First-principles data

* reaction MoCl* + H* → Mo* + HCl* on Mo/N-terminated β-Mo2N(001): harmonic transition-state theory on rev-vdW-DF2 (remark: this method missed its lab check on barriers) lg(k_f/s⁻¹) at 200 °C, site-normalised, unit coverages -18.1, lg(k_f/s⁻¹) at 300 °C, site-normalised, unit coverages -12.7, lg(k_f/s⁻¹) at 400 °C, site-normalised, unit coverages -8.9, lg(k_rev/s⁻¹) at 300 °C, site-normalised, unit coverages 7.8
* reaction Ir(acac)2* → Ir(acac)* + acac* on Al/Ir-terminated IrAl(110), acac: acetylacetonate: harmonic transition-state theory on r²SCAN+rVV10//rev-vdW-DF2 (remark: the same calculation in rev-vdW-DF2 missed its lab check on barriers; DFT didn't follow the whole path) log10(k_1/s⁻¹), forward step, T = 200 °C -3.8, log10(k_1/s⁻¹), forward step, T = 300 °C -0.6, log10(k_1/s⁻¹), forward step, T = 400 °C 1.7, lg(k_rev/s⁻¹) at 300 °C, site-normalised, unit coverages -5.3
* reaction Mo(PhEt)* → Mo(cyclo[C(CHCH3)CHCHCHCHCH])* + H* on Mo(111), PhEt: ethylbenzene: harmonic transition-state theory on rev-vdW-DF2 (remark: this method missed its lab check on barriers) log10(k_1/s⁻¹), forward step, T = 200 °C 9.0, log10(k_1/s⁻¹), forward step, T = 300 °C 9.5, log10(k_1/s⁻¹), forward step, T = 400 °C 9.9, lg(k_rev/s⁻¹) at 300 °C, site-normalised, unit coverages 6.7
* dissociation of adsorbed SiHF into SiH* and F* on Si-terminated TaSi2(10-12): harmonic transition-state theory on rev-vdW-DF2 (remark: this method missed its lab check on barriers; the surface itself rearranges) log10(k_1/s⁻¹), forward step, T = 200 °C 6.0, log10(k_1/s⁻¹), forward step, T = 300 °C 7.2, log10(k_1/s⁻¹), forward step, T = 400 °C 8.0, lg(k_rev/s⁻¹) at 300 °C, site-normalised, unit coverages 7.2
* the reaction Ru(Me-amd)2* → Ru(CH3NC(CH3)NCH2)(Me-amd)* + H* on Ru(10-11), Me-amd: N,N'-dimethylacetamidinate: harmonic transition-state theory on r²SCAN+rVV10//rev-vdW-DF2 (remark: the same calculation in rev-vdW-DF2 missed its lab check on barriers) log10(k_1/s⁻¹), forward step, T = 200 °C 7.2, log10(k_1/s⁻¹), forward step, T = 300 °C 8.2, log10(k_1/s⁻¹), forward step, T = 400 °C 9.0, lg(k_rev/s⁻¹) at 300 °C, site-normalised, unit coverages 3.1
* surface reaction Ti(NH2)F4_ads → Ti(NH2)F3_ads + F_ads on TiN(100), N/Ti termination: harmonic transition-state theory on optB88-vdW//rev-vdW-DF2 (remark: the same calculation in rev-vdW-DF2 missed its lab check on barriers) log10(k_1/s⁻¹), forward step, T = 200 °C -1.3, log10(k_1/s⁻¹), forward step, T = 300 °C 1.1, log10(k_1/s⁻¹), forward step, T = 400 °C 2.9, lg(k_rev/s⁻¹) at 300 °C, site-normalised, unit coverages 0.4
* cyclo[CH2CH2CH2CH2CH]* → cyclo[CH2CH2CH2CHCH]* + H* on Si/Ti-terminated Ti5Si3(0001): harmonic transition-state theory on RPBE//rev-vdW-DF2 (remark: its magnetic state may differ from rev-vdW-DF2's; the program warned about an electronic state) log10(k_1/s⁻¹), forward step, T = 200 °C 4.2, log10(k_1/s⁻¹), forward step, T = 300 °C 5.7, log10(k_1/s⁻¹), forward step, T = 400 °C 6.8, lg(k_rev/s⁻¹) at 300 °C, site-normalised, unit coverages -0.6
* surface reaction CH3C(CH2)NC_ads → CH3C(CH)NC_ads + H_ads on NiSi(111), Ni/Si termination: harmonic transition-state theory on optB88-vdW//rev-vdW-DF2 (remark: the same calculation in rev-vdW-DF2 missed its lab check on barriers; the surface itself rearranges; the barrier may be far too high, as the path may not begin at the reactant's lowest pose) log10(k_1/s⁻¹), forward step, T = 200 °C -0.8, log10(k_1/s⁻¹), forward step, T = 300 °C 1.7, log10(k_1/s⁻¹), forward step, T = 400 °C 3.5, lg(k_rev/s⁻¹) at 300 °C, site-normalised, unit coverages 1.1
* the reaction CH3C* → CH2C* + H* on Al-terminated θ-CuAl2(001): harmonic transition-state theory on r²SCAN+rVV10//rev-vdW-DF2 (remark: the same calculation in rev-vdW-DF2 missed its lab check on barriers; the surface itself rearranges) log10(k_1/s⁻¹), forward step, T = 200 °C -0.6, log10(k_1/s⁻¹), forward step, T = 300 °C 1.7, log10(k_1/s⁻¹), forward step, T = 400 °C 3.4, lg(k_rev/s⁻¹) at 300 °C, site-normalised, unit coverages 7.0
* the reaction Rh(CH3NC(CH2)NCH3)(CO)2* → Rh(CO)2* + CH3NC(CH2)NCH3* on Si-terminated MnP-type RhSi(011) (axes b < a < c): harmonic transition-state theory on optB88-vdW//rev-vdW-DF2 (remark: the same calculation in rev-vdW-DF2 missed its lab check on barriers) log10(k_1/s⁻¹), forward step, T = 200 °C 10.5, log10(k_1/s⁻¹), forward step, T = 300 °C 11.0, log10(k_1/s⁻¹), forward step, T = 400 °C 11.4, lg(k_rev/s⁻¹) at 300 °C, site-normalised, unit coverages 7.9
* the reaction CH3CH* + O* → CH3C* + OH* on Ni(111): harmonic transition-state theory on optB88-vdW//rev-vdW-DF2 (remark: the same calculation in rev-vdW-DF2 missed its lab check on barriers) lg(k_f/s⁻¹) at 200 °C, site-normalised, unit coverages 2.4, lg(k_f/s⁻¹) at 300 °C, site-normalised, unit coverages 4.3, lg(k_f/s⁻¹) at 400 °C, site-normalised, unit coverages 5.7, lg(k_rev/s⁻¹) at 300 °C, site-normalised, unit coverages 0.3
* Ta(HF)(NH)F* → Ta(NH)F* + HF* on TaN(10-11) (ε phase, N-term.): harmonic transition-state theory on RPBE//rev-vdW-DF2 (remark: freeing the products takes more than this barrier; a reactant or product has no intact minimum) log10(k_1/s⁻¹), forward step, T = 200 °C 11.1, log10(k_1/s⁻¹), forward step, T = 300 °C 11.5, log10(k_1/s⁻¹), forward step, T = 400 °C 11.8
* elementary step *Al(N(CH3)2)3I → *Al(N(CH3)2)3 + *I over the Al-terminated Al3Ta (110) facet: harmonic transition-state theory on RPBE//rev-vdW-DF2 log10(k_1/s⁻¹), forward step, T = 200 °C 9.6, log10(k_1/s⁻¹), forward step, T = 300 °C 10.3, log10(k_1/s⁻¹), forward step, T = 400 °C 10.8, lg(k_rev/s⁻¹) at 300 °C, site-normalised, unit coverages 1.8
* reaction hfac* → CHC(CF3)O* + CF3CO* on Ir(211), hfac: hexafluoroacetylacetonate: harmonic transition-state theory on rev-vdW-DF2 (remark: this method missed its lab check on barriers) log10(k_1/s⁻¹), forward step, T = 200 °C 7.0, log10(k_1/s⁻¹), forward step, T = 300 °C 8.1, log10(k_1/s⁻¹), forward step, T = 400 °C 8.9, lg(k_rev/s⁻¹) at 300 °C, site-normalised, unit coverages 3.1
* surface reaction Al(N(CH3)2)2(ads) → Al(N(CH3)2)(ads) + N(CH3)2(ads) on RhAl(110) with Al/Rh termination: harmonic transition-state theory on r²SCAN+rVV10//rev-vdW-DF2 (remark: the same calculation in rev-vdW-DF2 missed its lab check on barriers) log10(k_1/s⁻¹), forward step, T = 200 °C 6.8, log10(k_1/s⁻¹), forward step, T = 300 °C 8.1, log10(k_1/s⁻¹), forward step, T = 400 °C 9.0, lg(k_rev/s⁻¹) at 300 °C, site-normalised, unit coverages 9.4
* the reaction Si3H8* + Cl* → SiH3SiH2SiH2* + HCl* on Si-terminated ZrSi2(021) (axes c < a < b): harmonic transition-state theory on r²SCAN+rVV10//rev-vdW-DF2 (remark: the same calculation in rev-vdW-DF2 missed its lab check on barriers; a pose with a barely broken bond is lower; a lower minimum lies just before the saddle; probably too high; only an estimate, as no saddle converged; further bonds break past the saddle) lg(k_f/s⁻¹) at 200 °C, site-normalised, unit coverages 6.1, lg(k_f/s⁻¹) at 300 °C, site-normalised, unit coverages 7.5, lg(k_f/s⁻¹) at 400 °C, site-normalised, unit coverages 8.5
* Langmuir–Hinshelwood reaction PtF2* + H* → PtF* + HF* on the Si termination of PtSi(011) (axis convention b < a < c): harmonic transition-state theory on optB88-vdW//rev-vdW-DF2 (remark: the same calculation in rev-vdW-DF2 missed its lab check on barriers; a lower minimum lies just before the saddle; only an estimate, as no saddle converged; further bonds break past the saddle) lg(k_f/s⁻¹) at 200 °C, site-normalised, unit coverages 3.0, lg(k_f/s⁻¹) at 300 °C, site-normalised, unit coverages 4.7, lg(k_f/s⁻¹) at 400 °C, site-normalised, unit coverages 6.0
* the reaction CHC(O)CH2O* + O* → CHC(O)CHO* + OH* on Cu(111): harmonic transition-state theory on optB88-vdW//rev-vdW-DF2 (remark: the same calculation in rev-vdW-DF2 missed its lab check on barriers) lg(k_f/s⁻¹) at 200 °C, site-normalised, unit coverages 1.9, lg(k_f/s⁻¹) at 300 °C, site-normalised, unit coverages 3.9, lg(k_f/s⁻¹) at 400 °C, site-normalised, unit coverages 5.3, lg(k_rev/s⁻¹) at 300 °C, site-normalised, unit coverages -1.0
* reaction BC* → B* + C* on Si-terminated tetragonal MoSi2(112): harmonic transition-state theory on r²SCAN+rVV10//rev-vdW-DF2 (remark: the same calculation in rev-vdW-DF2 missed its lab check on barriers; the saddle has no imaginary mode on a rigid slab; the surface itself rearranges) log10(k_1/s⁻¹), forward step, T = 200 °C -9.4, log10(k_1/s⁻¹), forward step, T = 300 °C -5.4, log10(k_1/s⁻¹), forward step, T = 400 °C -2.7
* the reaction SiF4* → SiF3* + F* on Si-terminated IrSi(011) (axes b < a < c): harmonic transition-state theory on RPBE//rev-vdW-DF2 (remark: the reactant is unbound in this method, so this means little) log10(k_1/s⁻¹), forward step, T = 200 °C 2.3, log10(k_1/s⁻¹), forward step, T = 300 °C 3.9, log10(k_1/s⁻¹), forward step, T = 400 °C 5.1
* the reaction Ti(C2H5)F3* → Ti(C2H4)F3* + H* on Al-terminated γ-TiAl(110): harmonic transition-state theory on optB88-vdW//rev-vdW-DF2 (remark: the same calculation in rev-vdW-DF2 missed its lab check on barriers; the barrier may be too low, as DFT didn't follow the whole path) log10(k_1/s⁻¹), forward step, T = 200 °C 6.4, log10(k_1/s⁻¹), forward step, T = 300 °C 7.6, log10(k_1/s⁻¹), forward step, T = 400 °C 8.4, lg(k_rev/s⁻¹) at 300 °C, site-normalised, unit coverages 8.4
* cyclo[C(CH2CH3)(O)CHCHCHCH](ad) → C5H4Et(ad) + O(ad) on cobalt (0001): harmonic transition-state theory on RPBE//rev-vdW-DF2 log10(k_1/s⁻¹), forward step, T = 200 °C 9.2, log10(k_1/s⁻¹), forward step, T = 300 °C 9.9, log10(k_1/s⁻¹), forward step, T = 400 °C 10.4, lg(k_rev/s⁻¹) at 300 °C, site-normalised, unit coverages -0.2
* the reaction Ti(N(CH3)2)(Cp)* → Ti(Cp)* + N(CH3)2* on Si/Ti-terminated C54-TiSi2(131) (axes a < b < c): harmonic transition-state theory on rev-vdW-DF2 (remark: this method missed its lab check on barriers) log10(k_1/s⁻¹), forward step, T = 200 °C -0.9, log10(k_1/s⁻¹), forward step, T = 300 °C 1.6, log10(k_1/s⁻¹), forward step, T = 400 °C 3.4, lg(k_rev/s⁻¹) at 300 °C, site-normalised, unit coverages 7.5
* elementary step CH3CH2OH* + * → CH3CHOH* + H* on W(110): harmonic transition-state theory on optB88-vdW//rev-vdW-DF2 (remark: the same calculation in rev-vdW-DF2 missed its lab check on barriers) log10(k_1/s⁻¹), forward step, T = 200 °C 5.6, log10(k_1/s⁻¹), forward step, T = 300 °C 6.7, log10(k_1/s⁻¹), forward step, T = 400 °C 7.5, lg(k_rev/s⁻¹) at 300 °C, site-normalised, unit coverages 3.0, log10 γ at 300 °C, γ = reaction probability per gas-surface collision -1.2